β-Ga2O3 in C2/m, Si(Ga)–Mg(Ga) by DFT-HSE06 → Eb (energy released on pairing) for (Mg(Ga)-Si(Ga))^{1+} formed from Mg(Ga)^{0} + Si(Ga)^{1+} 0.19 eV, Eb (energy released on pairing) for (Mg(Ga)-Si(Ga))^{0} formed from Mg(Ga)^{1-} + Si(Ga)^{1+} 0.50 eV
tetragonal ordered Cd0.2Zn0.8Se in I-4m2, Fe(Zn) defect, 4e (0, 0, 0.39) by r2SCAN with HSE06 band edges → (1+/0) donor level above the valence band 0.76 eV, (1+/0) donor level below the conduction band 1.36 eV
monoclinic SnSiS3 in P21/c by r2SCAN+rVV10 → exfoliation energy 18.3 meV/Å², exfoliation energy 63 meV per atom, IE (monolayer) 5.97 eV
VxIr1−xO2 (x = 0.25) in P42/mnm, random-alloy phase by r2SCAN+U → enthalpy of mixing 5.5 meV per atom, enthalpic interaction parameter 0.088 eV per shared site, net spin magnetic moment per atom 0.13 μB per atom, calculated density 10 g/cm^3, deviation from Vegard's law, (V − V_Vegard)/V_Vegard 0.3 %
tetragonal Hf2In in I4/mmm, (101) facet, a half layer of In termination above Hf by DFT-r2SCAN → tensile surface stress τ averaged over in-plane directions 1.1 N/m
TiO2(B), (010) facet, TiO2 termination above TiO2, from the bulk band edges by DFT-HSE06 → CBM depth below vacuum 3.95 eV; vs experiment: TiO2 (phase not stated): electron affinity = 3.9 eV
ordered zinc-blende Si0.5Ge0.5, migration of the Au interstitial, -1 charge state by RPA+ on HSE06's orbitals (remark: HSE06's gap at that k-point is only 0.31 eV in one structure, and the RPA is unsure at small gaps; The program warned of gap_may_close) → 3D migration barrier 0.72 eV
monoclinic LiPrO2 in P21/c, Mg(Li) defect, in the growth regime where the defect forms most readily by r2SCAN with HSE06 band edges → defect formation energy with EF halfway between the VBM and CBM -0.59 eV
monoclinic RuSbTe in P21, (100) facet, SbTe termination above 2 Ru, from the bulk band edges by DFT-r2SCAN → CBM depth below vacuum 4.00 eV
polar orthorhombic HfO2 in Pca21, Sr(Hf)–Si(Hf) by DFT-r2SCAN (remark: the host may rearrange around Si_Hf–Sr_Hf(0)) → (0/2−) transition level above the valence band 0.79 eV
tetragonal Sr2CaBN3 in P4/mmm, v(Sr) defect, in the growth regime where the defect forms most readily by r2SCAN with HSE06 band edges (remark: further charges may be stable) → defect formation energy with EF halfway between the VBM and CBM 2.09 eV
orthorhombic CaAg in Cmcm, (010) facet, Ca termination above Ag by DFT-r2SCAN → γ_surf 0.55 J/m²